Simulation summary

| Formula | Symmetry | Method | Voigt–Reuss–Hill shear modulus [GPa] | VRH-averaged elastic modulus E [GPa] | C11 [GPa] | C12 [GPa] | C44 [GPa] | ν_VRH |
|---|---|---|---|---|---|---|---|---|
| FeCo2Pb | Fm-3m | SevenNet-0 (machine-learned potential) | 22.96 | 65.79 | 177.4 | 155.2 | 37.14 | 0.433 |